formula	case	theory	remark	E(layer 4, between dimer rows) − E(layer 9) [eV]	sixth-layer segregation energy, referenced to the ninth layer, negative if favourable [eV]
adsorbate-free Si(001)-(2×1) strained biaxially by +3.0% in the surface plane	neutral S atom on Si's site, 2.51 nm² surface cell	r2SCAN+rVV10	this method missed its lab check; a bare dimer is flat rather than buckled in some state; its electronic state is in doubt; on this stretched face a flat dimer may be lower; the dopant has lost some of that site's bonds; the reference's carrier lies at the surface, so it depends on that one's depth	-0.26	-0.22